Computed values

- Ba<sub>2</sub>MgCu<sub>2</sub> (P4/mbm, tetragonal): N12 electronic density of states near the Fermi level (within about 0.4 eV) 0.677 states/eV per atom
- Ir<sub>5</sub>In<sub>2</sub>Sn<sub>5</sub> (I4mm, tetragonal), neutral tin monovacancy (site 1 of 2), 36-atom supercell: MS-B86bl (remark: doubtful: the average over energy may be far from the value at the Fermi level itself, and can even change the other way) electronic density of states near the Fermi level (within about 0.4 eV) 0.411 states/eV per atom
- LaPdAlGaGe (C2): vdW-DF-C09 electronic density of states near the Fermi level (within about 0.4 eV) 0.279 states/eV per atom
- Fe<sub>3</sub>Co<sub>4</sub> (R-3m, rhombohedral), nickel at the cobalt position (site 2 of 2), site fraction 1/16: r2SCAN meta-GGA electronic density of states near the Fermi level (within about 0.4 eV) 0.501 states/eV per atom, electron spin polarization in an energy window around E<sub>F</sub> -51.73 %, net magnetic moment of the simulation cell (spin only) 63.2 μ_B, largest local magnetic moment (spin contribution) 3.062 μ_B
- Sr3Cu2Ge3 (Cmcm): WC electronic density of states near the Fermi level (within about 0.4 eV) 0.509 states/eV per atom
- NbAsTe (C2/m, monoclinic): HSE06 hybrid DFT electronic density of states near the Fermi level (within about 0.4 eV) 0.413 states/eV per atom
- ScHf2Ga9 (P4/mmm), neutral Ga-on-Sc antisite, 48-atom cell: r2SCAN+D3(BJ)-ATM electronic density of states near the Fermi level (within about 0.4 eV) 0.342 states/eV per atom
- Sc<sub>4</sub>Ge<sub>2</sub>O (I4/mmm, tetragonal), silicon at the germanium position, site fraction 1/10: HSE06 hybrid DFT (remark: doubtful: the cells may differ in a second way, such as a distortion that only some of them made, so their differences needn't come from the stated change) electronic density of states near the Fermi level (within about 0.4 eV) 0.614 states/eV per atom
- CaPt<sub>2</sub>O<sub>4</sub> (P4<sub>2</sub>/mmc, tetragonal), antimony at the platinum position, site fraction 1/8: r2SCAN+rVV10 electronic density of states near the Fermi level (within about 0.4 eV) 0.514 states/eV per atom
- LaZnHfAs<sub>3</sub> (P2<sub>1</sub>/m, monoclinic), neutral zinc antisite on the arsenic site (next to 1 Hf, 2 La and 3 Zn), 24-atom supercell: optB88-vdW electronic density of states near the Fermi level (within about 0.4 eV) 0.257 states/eV per atom
- Co<sub>4</sub>Ga<sub>3</sub>Sn (R-3m, rhombohedral), antimony at the tin position, site fraction 1/4: DFT (PBEsol) electronic density of states near the Fermi level (within about 0.4 eV) 0.582 states/eV per atom, electron spin polarization in an energy window around E<sub>F</sub> 5.78 %, largest local magnetic moment (spin contribution) 0.626 μ_B
- PtAgCu6 (P4/mmm), Pd substituting for Ag, 1 in 4: HSE06 hybrid DFT electronic density of states near the Fermi level (within about 0.4 eV) 0.193 states/eV per atom
- Y<sub>2</sub>NiZn (Fm-3m, cubic), platinum at the nickel position, site fraction 1/8: DFT (PBEsol) electronic density of states near the Fermi level (within about 0.4 eV) 0.698 states/eV per atom
- Nb<sub>2</sub>Mn<sub>3</sub>Ge (R-3m, rhombohedral), tantalum at the niobium position, dopant: Ta, 12.5%: DFT (PBEsol) electronic density of states near the Fermi level (within about 0.4 eV) 1.046 states/eV per atom, electron spin polarization in an energy window around E<sub>F</sub> 43.44 %, net magnetic moment of the simulation cell (spin only) 11.16 μ_B, largest local magnetic moment (spin contribution) 1.073 μ_B
- Zr<sub>3</sub>InN (Cmcm, orthorhombic), neutral indium monovacancy, 30-atom supercell: HISS electronic density of states near the Fermi level (within about 0.4 eV) 0.437 states/eV per atom
- 1T-ZrTe<sub>2</sub>, silver at the zirconium position, site fraction 1/9: r2SCAN+rVV10 electronic density of states near the Fermi level (within about 0.4 eV) 0.363 states/eV per atom
- PdNi<sub>3</sub>Au<sub>3</sub>In<sub>3</sub> (P3m1, trigonal): DFT (PBEsol) electronic density of states near the Fermi level (within about 0.4 eV) 0.535 states/eV per atom
- Fe<sub>2</sub>NiB (Pnma, orthorhombic): DFT (PBEsol) electronic density of states near the Fermi level (within about 0.4 eV) 0.818 states/eV per atom, electron spin polarization in an energy window around E<sub>F</sub> -21.12 %, largest local magnetic moment (spin contribution) 1.873 μ_B
- Y<sub>6</sub>Sb<sub>5</sub>Se (C2/m, monoclinic): optB88-vdW electronic density of states near the Fermi level (within about 0.4 eV) 0.241 states/eV per atom
- Hf<sub>3</sub>Co<sub>3</sub>Ga (Cmcm, orthorhombic), silicon at the gallium position, site fraction 1/6: WC electronic density of states near the Fermi level (within about 0.4 eV) 0.851 states/eV per atom
- CuFe4Pd2Ni (P4/mmm): DFT (PBEsol) electronic density of states near the Fermi level (within about 0.4 eV) 0.800 states/eV per atom, electron spin polarization in an energy window around E<sub>F</sub> -54.00 %, largest local magnetic moment (spin contribution) 2.724 μ_B
- MgScSe2 (P-3m1), neutral Se interstitial, 36-atom cell: HSE06 hybrid DFT electronic density of states near the Fermi level (within about 0.4 eV) 0.212 states/eV per atom
- V<sub>3</sub>P (Pm-3n, cubic), chlorine at the phosphorus position, site fraction 1/8: r2SCAN+SOC electronic density of states near the Fermi level (within about 0.4 eV) 0.545 states/eV per atom
- Sc<sub>3</sub>RuAl<sub>3</sub>Sn<sub>2</sub> (P-62m, hexagonal), hafnium at the scandium position, site fraction 1/9: DFT (PBEsol) electronic density of states near the Fermi level (within about 0.4 eV) 0.342 states/eV per atom